{"compound": "baddeleyite-type HfO₂", "system": "scandium on the hafnium site paired with zirconium on the hafnium site, charge +1, spin 1, about C1 symmetry, nucleus: O with 2 Hf at 2.16 to 2.26 Å and 1 Sc at 2.19 Å, 2.73 Å from the atom with the most spin", "method": "r²SCAN on HSE06 geometries", "¹⁷O NQCC [MHz]": -10.9, "Voronoi atomic spin population ρ [electrons]": 0.704}
{"compound": "α-Al2O3", "space_group": "R-3c", "system": "interstitial Ir, charge -2, spin 1/2, about C1 symmetry, nucleus: O with 4 Al at 1.88 to 2.02 Å, 2.51 Å from the atom with the most spin", "method": "r²SCAN on HSE06 geometries", "remark": "a lower, rearranged state exists", "¹⁷O NQCC [MHz]": 1.70, "Voronoi atomic spin population ρ [electrons]": 0.112}
{"compound": "rutile TiO2", "space_group": "P42/mnm", "system": "Ru on Ti's site, charge 0, spin 1, about D2h symmetry, nucleus: O with 1 Ru at 1.95 Å and 2 Ti at 1.99 Å, 1.95 Å from the atom with the most spin, mean of 2 alike", "method": "r²SCAN on HSE06 geometries", "¹⁷O NQCC [MHz]": -3.27, "Voronoi atomic spin population ρ [electrons]": 0.116}
{"compound": "monoclinic ZrO2", "space_group": "P21/c", "system": "Co on Zr's site, charge +1, spin 2, about C1 symmetry, nucleus: O with 1 Co at 1.94 Å and 3 Zr at 2.23 to 2.35 Å, 1.94 Å from the atom with the most spin", "method": "r²SCAN on HSE06 geometries", "remark": "a lower, rearranged state exists; the ground state is unsure", "¹⁷O NQCC [MHz]": -4.41, "Voronoi atomic spin population ρ [electrons]": 0.065}
{"compound": "β-Ga₂O₃", "space_group": "C2/m", "system": "calcium on the gallium site paired with silicon on the gallium site, charge +1, spin 1/2, on the Ga site with 4 O at a mean 1.84 Å and the Ga site with 6 O at a mean 2.00 Å, about C1 symmetry, nucleus: O with 3 Ga at 1.86 to 1.97 Å, 2.71 Å from the atom with the most spin", "method": "r²SCAN on HSE06 geometries", "¹⁷O NQCC [MHz]": 6.35, "Voronoi atomic spin population ρ [electrons]": 0.069}
{"compound": "HfSiO4", "space_group": "I41/amd", "system": "Al on Si's site next to Si on Hf's site, charge -2, spin 1/2, about C1 symmetry, nucleus: O with 1 Si at 1.60 Å and 1 Hf at 2.14 Å, 2.42 Å from the atom with the most spin", "method": "r²SCAN on HSE06 geometries", "¹⁷O NQCC [MHz]": 2.49, "Voronoi atomic spin population ρ [electrons]": 0.062}
{"compound": "ZnO", "system": "silver on the zinc site paired with a vacant zinc site, charge +1, spin 1, about C1 symmetry, nucleus: O with 3 Zn at 1.92 to 1.93 Å, 3.45 Å from the atom with the most spin", "method": "r²SCAN on HSE06 geometries", "remark": "the ground state is unsure", "¹⁷O NQCC [MHz]": 1.39, "Voronoi atomic spin population ρ [electrons]": 0.113}
{"compound": "ordered Hf₀.₅Zr₀.₅O₂", "space_group": "Pc", "system": "gold on the hafnium site, polar orthorhombic phase, Hf and Zr in alternate (001) planes, charge -2, spin 1/2, about C1 symmetry, nucleus: O with 1 Zr at 2.07 Å, 1 Hf at 2.08 Å and 1 Au at 2.09 Å, 2.09 Å from the atom with the most spin", "method": "r²SCAN on HSE06 geometries", "¹⁷O NQCC [MHz]": -4.46, "Voronoi atomic spin population ρ [electrons]": 0.107}
{"compound": "bixbyite Y₂O₃", "system": "scandium on the yttrium site, charge +1, spin 1/2, on the Y site with 6 O at a mean 2.28 Å, about C1 symmetry, nucleus: O with 4 Y at 2.23 to 2.34 Å, 3.06 Å from the atom with the most spin", "method": "r²SCAN on HSE06 geometries", "¹⁷O NQCC [MHz]": 0.84, "Voronoi atomic spin population ρ [electrons]": 0.029}
{"compound": "α-quartz SiO2", "space_group": "P3221", "system": "B on Si's site next to S on O's site, charge +2, spin 1/2, about C1 symmetry, nucleus: O with 2 Si at 1.59 to 1.63 Å, 3.81 Å from the atom with the most spin", "method": "r²SCAN on HSE06 geometries", "¹⁷O NQCC [MHz]": -5.35, "Voronoi atomic spin population ρ [electrons]": 0.004}
{"compound": "argutite (GeO₂)", "system": "antimony on the germanium site paired with a vacant germanium site, charge -2, spin 1/2, about C1 symmetry, nucleus: O with 2 Ge at 1.77 to 1.78 Å, 2.94 Å from the atom with the most spin", "method": "HSE06", "remark": "the sign means little, as η is near 1", "¹⁷O NQCC [MHz]": -6.96, "EFG asymmetry parameter η": 0.94}
{"compound": "MgO", "system": "sodium on the magnesium site paired with a vacant magnesium site, charge +1, spin 2, about C2v symmetry, nucleus: O with 4 Mg at 2.02 to 2.21 Å and 1 Na at 2.25 Å, with the most spin, mean of 2 alike", "method": "r²SCAN on HSE06 geometries", "¹⁷O NQCC [MHz]": -12.7, "Voronoi atomic spin population ρ [electrons]": 0.704}
{"compound": "hexagonal La₂O₃", "system": "germanium on the lanthanum site paired with silicon on the lanthanum site, charge -1, spin 1/2, about C1 symmetry, nucleus: O with 1 Ge at 1.91 Å and 3 La at 2.42 to 2.50 Å, 1.91 Å from the atom with the most spin", "method": "r²SCAN on HSE06 geometries", "remark": "this charge is never the stable one", "¹⁷O NQCC [MHz]": -3.05, "Voronoi atomic spin population ρ [electrons]": 0.059}
{"compound": "Si₂N₂O", "space_group": "Cmc2₁", "system": "nickel on the silicon site, charge -2, spin 1, about C1 symmetry, nucleus: O with 1 Si at 1.57 Å and 1 Ni at 1.88 Å, 1.88 Å from the atom with the most spin", "method": "r²SCAN on HSE06 geometries", "¹⁷O NQCC [MHz]": -2.39, "Voronoi atomic spin population ρ [electrons]": 0.058}